DFT results

When an adlayer of MoCp on Mo(111) (supercell area of 1.55 nm²) is calculated with r²SCAN+rVV10//rev-vdW-DF2 (remark: not checked against measurements), the adlayer formation energy per adsorbate at 4.5/nm², with bulk Mo, gaseous CH$_{4}$ and gaseous H$_{2}$ as reference states is 5.01 eV.
We ran r²SCAN+rVV10//rev-vdW-DF2 on Cp/Al$_{3}$Sc(111) (Al/Sc-terminated) (supercell area of 1.16 nm²) (remark: not checked against measurements) and found that its adlayer formation energy per adsorbate at 0.9/nm², with gaseous CH$_{4}$ and H$_{2}$ as reference states is 5.09 eV, its adlayer formation energy per adsorbate at 1.7/nm², with gaseous CH$_{4}$ and H$_{2}$ as reference states is 5.18 eV and its adlayer formation energy per adsorbate at 2.6/nm², with gaseous CH$_{4}$ and H$_{2}$ as reference states is 5.28 eV.
When an adlayer of atomic Pt on Pt(111) (1.29 nm² cell) is calculated with rev-vdW-DF2 (remark: not checked against measurements; lies above a mixture of thinner and denser layers in rev-vdW-DF2), the mean formation energy per adsorbate under Pt-rich conditions (μ_Pt of the bulk solid) at 2.3 nm⁻² is 0.82 eV, the mean formation energy per adsorbate under Pt-rich conditions (μ_Pt of the bulk solid) at 4.7 nm⁻² is 0.62 eV, the mean formation energy per adsorbate under Pt-rich conditions (μ_Pt of the bulk solid) at 7.0 nm⁻² is 0.45 eV, the mean formation energy per adsorbate under Pt-rich conditions (μ_Pt of the bulk solid) at 9.3 nm⁻² is 0.32 eV and the mean formation energy per adsorbate under Pt-rich conditions (μ_Pt of the bulk solid) at 11.7 nm⁻² is 0.20 eV.
When C$_{2}$H$_{5}$ adlayer on the Cu(111) surface (supercell area of 0.9 nm²) is calculated with rev-vdW-DF2, the adlayer formation energy per adsorbate at 1.1/nm², with gaseous CH$_{4}$ and H$_{2}$ as reference states is 1.62 eV, the adlayer formation energy per adsorbate at 2.2/nm², with gaseous CH$_{4}$ and H$_{2}$ as reference states is 1.62 eV, the adlayer formation energy per adsorbate at 3.3/nm², with gaseous CH$_{4}$ and H$_{2}$ as reference states is 1.61 eV, the adlayer formation energy per adsorbate at 4.4/nm², with gaseous CH$_{4}$ and H$_{2}$ as reference states is 1.59 eV, the adlayer formation energy per adsorbate at 5.5/nm², with gaseous CH$_{4}$ and H$_{2}$ as reference states is 1.64 eV and the adlayer formation energy per adsorbate at 6.7/nm², with gaseous CH$_{4}$ and H$_{2}$ as reference states is 1.72 eV.
When an adlayer of atomic Ru on Al-terminated RuAl(100) (1.07 nm² cell) is calculated with r²SCAN+rVV10//rev-vdW-DF2 (remark: not checked against measurements), the mean formation energy per adsorbate under Ru-rich conditions (μ_Ru of the bulk solid) at 0.9 nm⁻² is 1.83 eV.
When a layer of CH$_{3}$O adsorbed on the silicon-terminated (10-11) face of hexagonal-phase MoSi$_{2}$ (supercell area of 1.07 nm²) is calculated with RPBE//rev-vdW-DF2 (remark: not checked against measurements), the average formation energy ΔE$_{form}$ per adsorbed species at 0.9 adsorbates/nm², with gaseous CH$_{4}$, H$_{2}$O and H$_{2}$ as references is 0.63 eV, the average formation energy ΔE$_{form}$ per adsorbed species at 1.9 adsorbates/nm², with gaseous CH$_{4}$, H$_{2}$O and H$_{2}$ as references is 0.70 eV and the average formation energy ΔE$_{form}$ per adsorbed species at 2.8 adsorbates/nm², with gaseous CH$_{4}$, H$_{2}$O and H$_{2}$ as references is 0.78 eV.
When a layer of atomically adsorbed N on the (010) facet of ScSi terminated by scandium and silicon (indexed with c < a < b) (supercell area of 1.16 nm²) is calculated with r²SCAN+rVV10//rev-vdW-DF2 (remark: not checked against measurements; the surface itself rearranges), the average formation energy per adsorbate at a coverage of 14.6 nm⁻², relative to gas-phase N$_{2}$ is -1.58 eV and the average formation energy per adsorbate at a coverage of 15.5 nm⁻², relative to gas-phase N$_{2}$ is -1.54 eV.
When the CHC-covered Si-terminated HfSi(210) surface (cell axes b < c < a) (supercell area of 1.07 nm²) is calculated with RPBE//rev-vdW-DF2 (remark: not checked against measurements; at best metastable in rev-vdW-DF2; a forced packing, past saturation), the adlayer formation energy per adsorbate at 9.4/nm², with gaseous CH$_{4}$ and H$_{2}$ as reference states is 4.49 eV.
When an adsorbate layer of (CH$_{3}$)$_{3}$CN on Mo$_{5}$Si$_{3}$(110) with Si termination (supercell area of 1.68 nm²) is calculated with rev-vdW-DF2 (remark: not checked against measurements; the surface itself rearranges; at best metastable in rev-vdW-DF2; a forced packing, past saturation), the average formation energy ΔE$_{form}$ per adsorbed species at 5.4 adsorbates/nm², with gaseous CH$_{4}$, NH$_{3}$ and H$_{2}$ as references is 3.47 eV.
When atomic Ni adlayer on Si-terminated NiSi$_{2}$(111) (supercell area of 1.15 nm²) is calculated with RPBE//rev-vdW-DF2 (remark: not checked against measurements; the surface itself rearranges; lies above a mixture of thinner and denser layers in rev-vdW-DF2), the mean formation energy per adsorbate under Ni-rich conditions (μ_Ni of the bulk solid) at 7.8 nm⁻² is -0.29 eV and the mean formation energy per adsorbate under Ni-rich conditions (μ_Ni of the bulk solid) at 10.4 nm⁻² is -0.32 eV.
We ran rev-vdW-DF2 on HCOO adlayer on the Ru(0001) surface (supercell area of 1.02 nm²) and found that its average formation energy ΔE$_{form}$ per adsorbed species at 9.8 adsorbates/nm², with gaseous H$_{2}$O, CH$_{4}$ and H$_{2}$ as references is 1.20 eV.
When an adlayer of CN on Si-terminated TaSi2(10-12) (1.53 nm² cell) is calculated with rev-vdW-DF2 (remark: not checked against measurements; the surface itself rearranges; may be far too high, as forms that rebuild the surface were set aside), the average formation energy ΔE$_{form}$ per adsorbed species at 11.8 adsorbates/nm², with gaseous CH$_{4}$, NH$_{3}$ and H$_{2}$ as references is 2.52 eV.
We ran rev-vdW-DF2 on an adlayer of N(CH3)2 on Si-terminated NbSi2(10-12) (1.53 nm² cell) (remark: not checked against measurements; the surface itself rearranges) and found that its average formation energy ΔE$_{form}$ per adsorbed species at 4.6 adsorbates/nm², with gaseous CH$_{4}$, NH$_{3}$ and H$_{2}$ as references is 1.07 eV, its average formation energy ΔE$_{form}$ per adsorbed species at 5.2 adsorbates/nm², with gaseous CH$_{4}$, NH$_{3}$ and H$_{2}$ as references is 1.24 eV and its average formation energy ΔE$_{form}$ per adsorbed species at 5.9 adsorbates/nm², with gaseous CH$_{4}$, NH$_{3}$ and H$_{2}$ as references is 1.44 eV.
We ran optB88-vdW//rev-vdW-DF2 on the NH$_{2}$-covered N-terminated ε-TaN(10-11) surface (supercell area of 1.12 nm²) (remark: not checked against measurements; the surface itself rearranges) and found that its adlayer formation energy per adsorbate at 11.6/nm², with gaseous NH$_{3}$ and H$_{2}$ as reference states is -0.86 eV.
We ran r²SCAN+rVV10//rev-vdW-DF2 on the SiCl-covered Si-terminated TiSi(210) surface (cell axes b < c < a) (supercell area of 0.97 nm²) (remark: not checked against measurements) and found that its average formation energy ΔE$_{form}$ per adsorbed species at 1.0 adsorbates/nm², with gaseous SiH$_{4}$, HCl and H$_{2}$ as references is -1.03 eV and its average formation energy ΔE$_{form}$ per adsorbed species at 12.3 adsorbates/nm², with gaseous SiH$_{4}$, HCl and H$_{2}$ as references is -0.55 eV.
We ran rev-vdW-DF2 on atomic C adlayer on Al-terminated NiAl(100) (supercell area of 1.0 nm²) (remark: not checked against measurements) and found that its adlayer formation energy per adsorbate at 1.0/nm², with gaseous CH$_{4}$ and H$_{2}$ as reference states is 1.03 eV, its adlayer formation energy per adsorbate at 4.0/nm², with gaseous CH$_{4}$ and H$_{2}$ as reference states is 1.33 eV, its adlayer formation energy per adsorbate at 6.0/nm², with gaseous CH$_{4}$ and H$_{2}$ as reference states is 1.57 eV, its adlayer formation energy per adsorbate at 8.0/nm², with gaseous CH$_{4}$ and H$_{2}$ as reference states is 1.68 eV and its adlayer formation energy per adsorbate at 12.1/nm², with gaseous CH$_{4}$ and H$_{2}$ as reference states is 2.26 eV.
When an adsorbate layer of CH$_{3}$O on CoSi$_{2}$(111) with Si termination (supercell area of 1.12 nm²) is calculated with RPBE//rev-vdW-DF2 (remark: not checked against measurements; the surface itself rearranges; may be far too high, as forms that rebuild the surface were set aside), the average formation energy ΔE$_{form}$ per adsorbed species at 11.7 adsorbates/nm², with gaseous CH$_{4}$, H$_{2}$O and H$_{2}$ as references is 1.66 eV and the average formation energy ΔE$_{form}$ per adsorbed species at 12.6 adsorbates/nm², with gaseous CH$_{4}$, H$_{2}$O and H$_{2}$ as references is 1.96 eV.
When an adlayer of N(CH3)2 on Si-terminated Mo3Si(110) (1.35 nm² cell) is calculated with r²SCAN+rVV10//rev-vdW-DF2 (remark: not checked against measurements), the average formation energy ΔE$_{form}$ per adsorbed species at 5.2 adsorbates/nm², with gaseous CH$_{4}$, NH$_{3}$ and H$_{2}$ as references is 1.58 eV and the average formation energy ΔE$_{form}$ per adsorbed species at 5.9 adsorbates/nm², with gaseous CH$_{4}$, NH$_{3}$ and H$_{2}$ as references is 1.75 eV.
When a layer of Ti(ads) on Si-terminated C49-TiSi$_{2}$(021) (axis convention a < c < b) (supercell area of 1.36 nm²) is calculated with optB88-vdW//rev-vdW-DF2 (remark: not checked against measurements; lies above a mixture of thinner and denser layers in rev-vdW-DF2; the program warned about an electronic state), the mean formation energy per adsorbate under Ti-rich conditions (μ_Ti of the bulk solid) at 11.1 nm⁻² is -0.02 eV, the mean formation energy per adsorbate under Ti-rich conditions (μ_Ti of the bulk solid) at 12.5 nm⁻² is -0.01 eV and the mean formation energy per adsorbate under Ti-rich conditions (μ_Ti of the bulk solid) at 14.7 nm⁻² is -0.04 eV.
When an adlayer of dmap on Al-terminated θ-CuAl2(001) (1.46 nm² cell, dmap: 1-dimethylamino-2-propoxide) is calculated with optB88-vdW//rev-vdW-DF2 (remark: not checked against measurements), the adsorbate formation energy, averaged over the adlayer at 0.7/nm², with respect to CH$_{4}$(g), H$_{2}$O(g), NH$_{3}$(g) and H$_{2}$(g) is 1.87 eV, the adsorbate formation energy, averaged over the adlayer at 1.4/nm², with respect to CH$_{4}$(g), H$_{2}$O(g), NH$_{3}$(g) and H$_{2}$(g) is 1.98 eV, the adsorbate formation energy, averaged over the adlayer at 2.1/nm², with respect to CH$_{4}$(g), H$_{2}$O(g), NH$_{3}$(g) and H$_{2}$(g) is 2.16 eV, the adsorbate formation energy, averaged over the adlayer at 2.7/nm², with respect to CH$_{4}$(g), H$_{2}$O(g), NH$_{3}$(g) and H$_{2}$(g) is 2.31 eV, the adsorbate formation energy, averaged over the adlayer at 3.4/nm², with respect to CH$_{4}$(g), H$_{2}$O(g), NH$_{3}$(g) and H$_{2}$(g) is 2.57 eV and the adsorbate formation energy, averaged over the adlayer at 4.1/nm², with respect to CH$_{4}$(g), H$_{2}$O(g), NH$_{3}$(g) and H$_{2}$(g) is 2.72 eV.
When adsorbed layer of I atoms on Co/Si-terminated CoSi(100) (supercell area of 1.17 nm²) is calculated with optB88-vdW//rev-vdW-DF2 (remark: not checked against measurements), the average formation energy per adsorbate at a coverage of 0.9 nm⁻², relative to gas-phase I2 is -1.59 eV, the average formation energy per adsorbate at a coverage of 1.7 nm⁻², relative to gas-phase I2 is -1.61 eV, the average formation energy per adsorbate at a coverage of 2.6 nm⁻², relative to gas-phase I2 is -1.61 eV, the average formation energy per adsorbate at a coverage of 3.4 nm⁻², relative to gas-phase I2 is -1.62 eV, the average formation energy per adsorbate at a coverage of 4.3 nm⁻², relative to gas-phase I2 is -1.62 eV and the average formation energy per adsorbate at a coverage of 5.1 nm⁻², relative to gas-phase I2 is -1.62 eV.
We ran rev-vdW-DF2 on an adlayer of CH3CH(CH2)CH3 on Al/Rh-terminated RhAl(110) (1.01 nm² cell) (remark: not checked against measurements; lies above a mixture of thinner and denser layers in rev-vdW-DF2) and found that its adlayer formation energy per adsorbate at 2.0/nm², with gaseous CH$_{4}$ and H$_{2}$ as reference states is 2.28 eV.
When adsorbed Pt atoms on the Si-terminated PtSi(011) facet (b < a < c setting) (supercell area of 1.58 nm²) is calculated with r²SCAN+rVV10//rev-vdW-DF2 (remark: not checked against measurements), the mean formation energy per adsorbate under Pt-rich conditions (μ_Pt of the bulk solid) at 0.6 nm⁻² is 0.51 eV.
When an adlayer of CH2CHCH2 on Ir(111) (1.03 nm² cell) is calculated with RPBE//rev-vdW-DF2, the adlayer formation energy per adsorbate at 1.0/nm², with gaseous CH$_{4}$ and H$_{2}$ as reference states is 2.87 eV, the adlayer formation energy per adsorbate at 1.9/nm², with gaseous CH$_{4}$ and H$_{2}$ as reference states is 2.94 eV, the adlayer formation energy per adsorbate at 2.9/nm², with gaseous CH$_{4}$ and H$_{2}$ as reference states is 3.02 eV, the adlayer formation energy per adsorbate at 3.9/nm², with gaseous CH$_{4}$ and H$_{2}$ as reference states is 3.22 eV, the adlayer formation energy per adsorbate at 4.8/nm², with gaseous CH$_{4}$ and H$_{2}$ as reference states is 3.75 eV and the adlayer formation energy per adsorbate at 6.8/nm², with gaseous CH$_{4}$ and H$_{2}$ as reference states is 4.40 eV.